DFT-PBEsol gives HfSn₃O₈ [Pmmm] (+1.5% biaxial strain in the (010) plane) a calculated band-gap energy of 1.31 eV.
DFT-PBEsol gives SnGeSi₄ [Imm2] a calculated band-gap energy of 0.22 eV.
HSE06@PBE predicts that Mg₆SeTe₅ [Cmmm] (+2.4% biaxial strain in the (001) plane, other dimensions held) has a calculated band-gap energy of 1.11 eV.
hybrid DFT (HSE06) predicts that double perovskite Sr₂CuTeO₆ has a calculated band-gap energy of 3.06 eV.
HSE06@PBE gives orthorhombic tridymite (SiO2) [C2221] a calculated band-gap energy of 7.34 eV. In experiments on SiO2 (amorphous, fused silica), the band gap is 9.0 eV (298 K).
hybrid DFT (HSE06) predicts that ordered In₀.₂Ga₀.₄Al₀.₄P [Imm2] (-3.6% biaxial strain in the (010) plane) has a calculated band-gap energy of 1.49 eV.
DFT-PBE predicts that MnRh [Pm3̄m] (-2% biaxial strain in the (001) plane) has a calculated band-gap energy of 0.00 eV.
rev-vdW-DF2 predicts that VMo3Se5Te3 [P3m1] has a calculated band-gap energy of 0.00 eV.